DFT results

Calculations on As on N's site next to As on N's site in wurtzite GaN (P63mc) (charge +2) with r²SCAN yield a Bader charge of Ga (one atom 2.0 Å from the defect's centre) of 1.26 e, a Bader charge of Ga (mean over 4 atoms 2.8 Å from the defect's centre) of 1.46 e, a Bader charge of N (mean over 2 atoms 2.9 Å from the defect's centre) of -1.60 e, a Bader charge of N (one atom 3.1 Å from the defect's centre) of -1.57 e, a Bader charge of N (one atom 3.5 Å from the defect's centre) of -1.60 e and a Bader charge of N (one atom 3.6 Å from the defect's centre) of -1.60 e.
With r2SCAN on r2SCAN+rVV10 geometries, we obtain for a surface Ga atom (bonded to 4 O; 1.7 Å below the adsorbate-free surface's top heavy atom; one of 2 alike) beside the adsorbed product of the step O-H* + O-Mg(C5H5)* → (O)2Mg* + CpH (earlier: MgCp2 binds at O-H and loses Cp as CpH) on amorphous InGaZnO4 surface with OH at an areal density of 6.9 nm⁻² (surface coverage 0.86 nm⁻²) (remark: one small patch, and a learned potential made the glass; the surface is metastable, as it has a lower form; the product may have lower forms) a Bader charge of Ga (ground state) of 1.86 e, a Bader charge of Ga (with the core hole, counting its charge) of 2.23 e and a range of the initial-state Ga 2p3/2 shifts over the like atoms (highest less lowest) of 0.08 eV.
With r²SCAN, we obtain for chlorine on the oxygen site in β-gallium oxide (No. 12) (charge state +1, at the O site coordinated by 3 Ga at 1.84–1.94 Å) a Bader charge of Ga (one atom 2.3 Å from the defect's centre) of 1.86 e, a Bader charge of Ga (mean over 2 atoms 2.4 Å from the defect's centre) of 1.96 e, a Bader charge of O (mean over 2 atoms 2.8 Å from the defect's centre) of -1.29 e, a Bader charge of O (mean over 3 atoms 2.9 Å from the defect's centre) of -1.30 e, a Bader charge of O (mean over 3 atoms 3.0 Å from the defect's centre) of -1.29 e and a Bader charge of O (mean over 3 atoms 3.1 Å from the defect's centre) of -1.29 e.